DFT results

PBEsol run on ScPtPdZn (space group I-4m2), (100) surface, 8.2 Å film finished: WF = 4.14 eV